| compound | symmetry | case | functional | remark | result |
|---|---|---|---|---|---|
| As dangling bond (backed by one Al, one Ga and one In) with added SH near the interface of Al2O3 on As-terminated In0.5Ga0.5As(001) | - | 0.8 Å into the In0.5Ga0.5As from interface 2, the lower As-terminated (001) face of In0.5Ga0.5As against Al2O3 | DFT-r2SCAN | one site in one model; shallow levels aren't counted; a lower structure may be missing; the passivant also bonds to other atoms; includes a wider rearrangement of the stack; a nearby site is lower; a lower state of another sort isn't counted | stable charge state for EF from EV to EC in In0.5Ga0.5As 0.00 e |
| amorphous SiO2 with an amorphous Hf0.5Zr0.5O2 overlayer | - | O atom (bonded to 1 H at 0.96 Å, 1 Si at 1.68 Å and 1 Hf at 2.24 Å; bonded to the added H; 1.6 Å into the amorphous SiO2 from the interface) at interstitial H (charge +1; 2.0 Å into the amorphous SiO2 from the interface) in a stack | r2SCAN ΔSCF on HSE06 geometries | atoms' shifts narrowly missed their lab check; one small model of the interface; includes this model's interface dipole; not converged with the cell's size | ΔEB(O 1s) referenced to the average line position inside the a-Hf0.5Zr0.5O2 layer without the defect 3.79 eV |
| 1/4 ML Cl on Co(0001) | - | - | r2SCAN+rVV10 | the added element's arrangement is assumed | WF 5.08 eV |
| the aqueous cleavage of the Ti-N bond of TiF3-NH2 (a cluster model of the oxidised surface of a nitride of Ti) by HO2⁻ (keeping its O-O bond) | - | 3 further explicit waters, etchant at 1 mol/L, a path on which the metal first binds the new group | PBE0-D3(BJ)/SMD//B3LYP-D4 | this method missed its lab check; the change with temperature is unreliable; the metal has fewer neighbors than in many solids, so may react far more easily than its film; the metal may hold too few waters; ωB97M-V's barriers on metals are below measured ones | base-10 logarithm of the per-bond Eyring rate in s⁻¹ at 80 °C and an etchant concentration of 1 mol L⁻¹ 7.4 |
| gaseous GaHF2 | - | name: difluorohydridogallium | binary-encounter-Bethe (BEB) theory on G0W0 levels//ωB97X-D3(BJ) | not checked against measurements | electron-impact TICS at 200 eV 5.19 Å²; electron-impact TICS at 500 eV 3.57 Å²; electron-impact TICS at 1000 eV 2.35 Å² |
| otherwise H-covered Ge(001)-2×1 | - | reaction SiCl3* + H* → SiCl2* + HCl(g) (elimination from an adsorbed fragment; the group's Cl leaves with the other site's H, and its Si atom bonds to that site) at the two atoms of one dimer (Ge-SiCl3 and Ge-H), 2.56 nm² cell | HSE06-D3(BJ)//r2SCAN+rVV10 | not checked against measurements | overall reaction energy, products separated 2.17 eV; reaction energy, final state = products on the surface before desorption 1.86 eV; product desorption energy 0.31 eV |
| the gas-phase oxidative addition Rh(EtCp) + Cl2 → Rh(EtCp)Cl2 | - | - | PBE0-D3(BJ)//ωB97X-D3(BJ) | the same calculation in ωB97M-V missed its lab check on transition metals' reaction enthalpies | H(products) − H(reactants) at 298 K -454.1 kJ mol⁻¹ |
| Ta2AlC | P63/mmc | Si on C's site | RPBE on r2SCAN geometries | not checked against measurements | Si impurity formation energy, referenced to bulk Si and diamond 3.88 eV |
| bare hexagonal La2O3(0001) | - | band of the antisymmetric Si-C stretch of CH3 bonded to Si (mixed with the rock of CH3 bonded to Si; 2 modes per cell) at the reacting site after the step SiMe3(NMe2) → SiMe3* + NMe2*, 1.2 nm² cell | rev-vdW-DF2 | not checked against measurements; the product may have lower forms | infrared intensity I⊥ (per cell, field perpendicular to the surface plane) 0.1 km/mol |
| zinc-blende AlAs | - | chromium incorporated on the aluminum sublattice, in its lowest form at each charge | DFT-r2SCAN | not checked against measurements | defect relaxation volume in charge state +1 at EF = E_VBM -0.8 Å^3; charge-state +1 relaxation volume, Fermi level pinned to the conduction band edge -3.9 Å^3; biaxial strain coefficient of the formation energy ((001) plane, tensile strain positive) in charge state +1, Fermi energy at the valence-band maximum 4 meV/%; formation energy change per unit tensile strain under [110] uniaxial stress, q = +1, EF at the valence band maximum 2 meV/% |
| In/Y co-substituted AlN in the layered hexagonal phase, kept flat, with cation-site fractions of 4.17% and 4.17%, respectively | - | stress-free, one quasi-random Al44In2Y2N48 cell | DFT-r2SCAN | not checked against measurements | a lattice parameter 3.340 Å; c 4.240 Å |
| TiO2-terminated tetragonal SrTiO3 (001), bare before modification, with 0.8 O/nm² substituted by 2 Br each | - | reaction O(surface) + 2 HBr(g) → 2 Br(surface) + H2O(g), 1.21 nm² cell | r2SCAN+rVV10 | not checked against measurements | average reaction energy from zero to this coverage -2.22 eV |
| hydrogen-passivated Si(100)-2×1 surface with one H bonded to each dimer Si atom | - | reaction Si-H* + Al(OMe)3 → Si-Al(OMe)2* + MeOH (ligand exchange on a hydrogen-ended surface), 1.18 nm² cell | transition-state theory on r2SCAN+rVV10 | not checked against measurements; the products lie above the transition state | base-10 logarithm of the forward reaction rate constant (s⁻¹) from the adsorbed complex at 100 °C 1.6; base-10 logarithm of the forward reaction rate constant (s⁻¹) from the adsorbed complex at 200 °C 4.0; base-10 logarithm of the forward reaction rate constant (s⁻¹) from the adsorbed complex at 300 °C 5.6; base-10 logarithm of the forward reaction rate constant (s⁻¹) from the adsorbed complex at 400 °C 6.7 |
| reaction Ir(EtCp)(chd)* → Ir(EtCp)* + chd* on Ir(111) precovered with 5.6 NH per nm² | - | 1.61 nm² cell, chd: 1,3-cyclohexadiene | harmonic transition-state theory on rev-vdW-DF2 | this method missed its lab check on clean surfaces' barriers; the layer rearranges into a lower form than its reference; the surface itself rearranges; counts from the reactant's rearranged layer; the top may be too high, as its layer is in a higher form than the reactant's; the search may have missed a lower arrangement of the layer; DFT didn't follow the whole path; may be too fast, as any rise to the separated fragments isn't counted | lg(k_fwd/s⁻¹) at 200 °C -10.7; lg(k_fwd/s⁻¹) at 300 °C -6.5; lg(k_fwd/s⁻¹) at 400 °C -3.5 |
| a-In–Ga–Zn–O with cation ratio In:Ga:Zn = 1:1:2 | - | O atom (bonded to 1 Ga and 2 Zn; 2.69 Å from the defect) at an O vacancy holding one H (charge -1; as H on metal; the missing O was bonded to 1 In, 1 Ga and 2 Zn; nearest metals In at 1.6 Å, Ga at 1.6 Å, Zn at 2.5 Å, Ga at 2.9 Å and Zn at 2.9 Å) | DFT-r2SCAN | not checked against measurements; a learned potential made the glass; metals trap two of the electrons, and in HSE06 such forms are almost never as stable as charge +1; without the cell's charged background, about 0.2 eV higher per unit of positive charge; with the core hole its sign may differ | initial-state ΔBE(O 1s) vs. the O mean in the defect-free film -0.43 eV; initial-state contribution to the O 1s binding energy shift, referenced to the same atom with no defect present -0.15 eV |
| decomposition of surface-bound HCOOH to surface-bound COOH and H on Mo(110) with 1.7 coadsorbed C6H6 per nm² | - | 1.75 nm² cell | r2SCAN+rVV10//rev-vdW-DF2 | the same calculation in rev-vdW-DF2 missed its lab check on clean surfaces' barriers; the barrier may be too high, as the path starts above the reactants' lowest state; any barrier to entering the layer is left out | transition-state energy referenced to the vapour-phase reactant -1.57 eV |
| (10-10) α-quartz SiO2 bearing 7.6 vicinal OH groups per nm² | - | etch step (*O)2SiF2 + Cl2(g) → (*O)SiClF2 + *OCl (Cl2 breaking the Si-O back bond; once the site has reacted with 1 HF), 1.31 nm² cell | r2SCAN+rVV10 | so low a frequency is only rough | TS imag. freq. (lower limit) 110 cm-1 |
| monoclinic HfO2 | P21/c | S on O's site next to Ti on Hf's site, charge +1, spin 1/2, on the O site with 3 Hf at a mean 2.08 Å, about C1 symmetry, nucleus: S with 1 O at 2.27 Å, 1 Ti at 2.32 Å and 3 Hf at 2.49 to 2.87 Å, part of the defect and with the most spin | DFT-HSE06 | this charge is never the stable one; the isotropic part lacks core polarization | smallest-magnitude principal value of the ³³S hyperfine tensor -10.7 MHz; principal component of A(³³S) with the second-largest magnitude -11.1 MHz; sulfur-33 hyperfine interaction principal value of greatest magnitude 147 MHz |
| polar orthorhombic ZrO2(001) thin film (space group Pca2_1) with nickel-terminated NiSi2(001) top and bottom electrodes shorted together | - | 8 cation planes thick, fluorite-type NiSi2 strained to fit the film, abrupt single-domain model, polarization counted from cubic fluorite | RPBE on r2SCAN+rVV10 geometries | the same calculation in r2SCAN+rVV10 missed its lab check; the electrode is strained by up to 5.8%; includes any change in the interface's bonding | change in electron Schottky barrier height on polarization reversal (P away from minus toward the electrode) -0.57 eV |
| SiH4(a) → SiH3(a) + H(a) on Si-terminated t-MoSi2(112) predosed to a coverage of 6.5 Br atoms/nm² | - | 1.24 nm² cell | r2SCAN+rVV10//rev-vdW-DF2 | the same calculation in rev-vdW-DF2 missed its lab check on clean surfaces' barriers; the surface itself rearranges; the layer rearranges into a higher form than its reference, and a lower one may exist; the layer has a lower arrangement that the search missed | ETS − E(separately adsorbed products) 0.60 eV |
| TiB2 | P6/mmm | osmium interstitial migration | optB86b-vdW on r2SCAN geometries | not checked against measurements; may not be converged with the cell's size | highest saddle-point energy along the Os diffusion path relative to bulk Os 12.56 eV |
| m-ZrO2 | - | complex of germanium incorporated on the zirconium sublattice and niobium incorporated on the zirconium sublattice, charge 0, spin 1/2, about C1 symmetry, nucleus: Nb with 7 O at 1.94 to 2.30 Å, part of the defect, 3.88 Å from the atom with the most spin | DFT-HSE06 | not checked against measurements; this charge is never the stable one | ⁹³Nb NQCC -75.5 MHz; quadrupole asymmetry parameter 0.22 |
| elementary step CH3CHCH3* + * → CH3CCH3* + H* on Ni2Al3(10-11) with Al termination | - | - | harmonic transition-state theory on optB88-vdW//rev-vdW-DF2 | the same calculation in rev-vdW-DF2 missed its lab check on barriers | lg(k_fwd/s⁻¹) at 200 °C 0.6; lg(k_fwd/s⁻¹) at 300 °C 2.9; lg(k_fwd/s⁻¹) at 400 °C 4.5; log10 of the backward rate constant in site⁻¹ s⁻¹ at 300 °C and unit coverages 3.1 |
| Al2SbAs | P-4m2 | interstitial Na, an ordered alloy | DD-RSH-CAM | - | Na–Al nearest-neighbour bond length for charge +1 2.77 Å |
| a-In–Ga–Zn–O with cation ratio In:Ga:Zn = 10:1:1 | - | O atom (bonded to 2 In and 1 Ga; 3.19 Å from the defect) at interstitial H (charge +1; as a hydroxyl; nearest metals In at 2.8 Å, Zn at 2.8 Å, In at 2.9 Å, Ga at 3.4 Å and In at 3.7 Å) | DFT-r2SCAN | such values missed their lab check; a learned potential made the glass; includes a lasting rearrangement of the glass | ¹⁷O quadrupole coupling C_Q (eQV_zz/h) 4.70 MHz; η (EFG) 0.62 |
| rhombohedral Bi2Se3 | R-3m | Ca on Bi's site, with the pure elements as reservoirs | DFT-HSE06 | not checked against measurements | defect formation energy with EF halfway between the VBM and CBM -3.12 eV; equilibrium charge state for a mid-gap Fermi level -1 e; E_f(q = -1, EF = E_VBM) -2.71 eV |
| the aqueous equilibrium [TeO(OH)2(H2O)] + C3H4O4 ⇌ [Te(C3H3O4)(OH)3] + H2O | - | ligand, in any protonation state: malonate | DLPNO-CCSD(T)/CBS//B3LYP-D4 plus ωB97M-V/SMD solvation with no outer waters | not checked against measurements, and ωB97M-V/SMD's mean absolute error on binding constants is 9.3 log units | common logarithm of the reaction equilibrium constant at 25 °C 3.3 |
| Cu(acac) adsorbed on Al/Cu-terminated θ-CuAl2(101) | - | acac: acetylacetonate | r2SCAN+rVV10//rev-vdW-DF2 | the same calculation in rev-vdW-DF2 missed its lab check; some starts fell apart, so it may be short-lived | formation energy taking Cu(s), CH4(g), H2O(g) and H2(g) as the reference states 4.06 eV |
| amorphous In-Ga oxide (In:Ga = 1:1) | - | O atom (neighbours Ga at 1.88 Å (which has 4 O), Ga at 1.91 Å (5 O), In at 2.16 Å (5 O)), defect-free, quenched sample 5, 1 eV broadening, energy scale calibrated to ZnO's measured peak | r2SCAN with a full core hole | such values missed their lab check; a learned potential made the glass | photon energy at which the O K-edge absorption cross section first reaches 0.25 Mb 532.37 eV; normalized first moment of the O K-edge XAS spectrum over 528–548 eV 538.62 eV; energy of the 1st of 3 peaks in the oxygen K-edge X-ray absorption spectrum 534.2 eV; O K-edge photoabsorption peak location (no. 2 of 3) 538.1 eV; O K-edge photoabsorption peak location (no. 3 of 3) 541.3 eV |
| w-AlN | - | complex of boron incorporated on the aluminum sublattice and interstitial nitrogen, charge +2, Cs symmetry, local vibrational mode: the 5th highest of 5, in a phonon gap | DFT-r2SCAN | - | mode localization by kinetic energy fraction on the more weakly participating of 2 N neighbors 1.42 Å from the defect's N 0.02 |
| bare β-Ga2O3(010) | - | ligand transfer O* + NbCl5 → O-NbCl4* + Cl*, which hands Cl to a top Ga atom (originally bonded to 3 O), 1.37 nm² cell | RPBE//r2SCAN+rVV10 | not checked against measurements; a barrierless path may exist; a higher saddle may lie on the way; includes a rearrangement of the surface; the surface is metastable, as it has a lower form | barrier height for the reverse reaction 0.86 eV |
| TiN | Fm-3m | brittle cleavage along a (100) sheet of B solutes occupying N lattice sites, 2.79 B per nm² or 1 per 4 primitive cells of the plane, neutral cell, cut between atomic planes 2.12 Å apart, with Ti and N outermost on both sides, with B on the relaxed surface after cleaving | DFT-r2SCAN | - | B Bader charge -1.64 e; minimum B-Ti distance 2.166 Å; height h_B above the highest host surface atom 0.16 Å |